Compound & Symmetry & Case & Theory & Result & measured \\
\hline
Li5AlSi2 & P-4m2 & - & PBE & magnetization M 0.00 Bohr magnetons per atom & - \\
Li$_3$Mn$_2$SnAs & P4mm & - & HSE06 & calculated minimum vertical gap between the valence and conduction bands 1.07 eV; crystal density 4.22 g/cm^3 & - \\
Ti$_9$Ni$_7$ & Amm2 & non-spin-polarized & r2SCAN & formation energy per atom -0.24 eV/atom & - \\
MnTlP & P4/nmm & - & r2SCAN+rVV10 & formation energy per atom -0.33 eV/atom & - \\
UO$_2$F$_2$ & R-3m & - & r2SCAN+rVV10 & crystal density 6.67 g/cm^3; energy above the convex hull of competing phases -97 meV per atom; cohesion energy 6.16 eV/atom & density = 6.37 g/cm³ (calculated from X-ray cell, X-ray diffraction) \\
KFe$_2$Co$_2$As$_4$ & P2/m & - & r2SCAN & formation energy per atom -0.18 eV/atom & - \\
K2IBr & R-3m & - & PBE & atomic volume 41.8 Å3/atom & - \\
CsRbV2F6 & P-6m2 & - & r2SCAN & crystal density 4.18 g/cm^3; energy above the convex hull of competing phases 45 meV per atom; cohesion energy 4.64 eV/atom & - \\
WMo$_2$S$_4$ & C2/m & - & r2SCAN+rVV10 & magnetization M 0.00 Bohr magnetons per atom & - \\
FeVO$_3$ & Pnma & - & r2SCAN+rVV10 & crystal density 5.04 g/cm^3; energy above the convex hull of competing phases 56 meV per atom; cohesion energy 5.86 eV/atom; Fermi-level density of states 0.35 per eV per atom & - \\
Ca2Ge2ICl5 & P3m1 & - & HSE06 with spin-orbit coupling & overall single-axis fraction of the CBM spin texture (HSE06) 50 %; valley splitting at the valence band maximum (HSE06) 0.000 meV; difference between the minimum direct gap and the fundamental gap (HSE06+SOC) 0.00 eV & - \\
Sr$_4$Fe$_3$HfO$_{12}$ & R-3 & double counting: following, kelvin: 600 & PBEsol+DMFT at 600 K & magnetic-ion share of the DOS at whichever edge of that gap has the smaller share 44 % & - \\
Tl$_9$CeTe$_6$ & I4/m & - & r2SCAN & atomic volume 34.1 Å3/atom & - \\
K2NaLaSb2 & P-4m2 & - & HSE06 & calculated band-gap energy 1.65 eV & - \\
MnFeO$_3$ & C2 & - & PBE+U & energy gain of the most stable altermagnetic configuration over the lowest non-altermagnetic one 25.5 meV per magnetic atom; average AM spin splitting 0.067 eV; max. AM spin splitting 0.33 eV & - \\
LiBe2AlS4 & Pc & - & PBE & calculated band-gap energy 3.73 eV & - \\
KNa2Cu3Te3 & P-6m2 & - & r2SCAN+rVV10 & lowest optical phonon frequency at Γ 36 1/cm; top of the phonon spectrum at Γ with the LO–TO correction applied 203 1/cm & - \\
antiperovskite Sr$_3$SnO & - & - & PBE & crystal density 4.77 g/cm^3; energy above the convex hull of competing phases -44 meV per atom; cohesion energy 3.73 eV/atom; Fermi-level density of states 0.01 per eV per atom & density = 4.78 g/cm³ (perovskite type) \\
FePtF$_6$ & R-3 & - & r2SCAN+U & crystal density 5.99 g/cm^3; energy above the convex hull of competing phases 45 meV per atom & - \\
KSbSiS$_4$ & P2$_1$ & - & PBE & crystal density 2.65 g/cm^3; energy above the convex hull of competing phases -28 meV per atom; cohesion energy 3.66 eV/atom & - \\
BaLaRh & P-3m1 & - & PBE & crystal density 5.20 g/cm^3; energy above the convex hull of competing phases 156 meV per atom; cohesion energy 4.27 eV/atom; Fermi-level density of states 1.12 per eV per atom & - \\
NbB$_2$ & P6$_3$/mmc & - & r2SCAN & magnetization M 0.24 Bohr magnetons per atom & - \\
GaPN$_2$ & I-42d & - & r2SCAN & crystal density 4.44 g/cm^3; energy above the convex hull of competing phases 468 meV per atom; cohesion energy 4.00 eV/atom & - \\
MnTcI$_2$Br$_4$ & C2 & - & r2SCAN with spin-orbit coupling in second variation & magnetocrystalline anisotropy constant K (r2SCAN) 0.41 MJ/m³; E$_{MAE}$/magnetic atom (r2SCAN) 0.340 meV; r2SCAN m$_{orb}$ at the site with the largest local moment 0.014 Bohr magnetons & - \\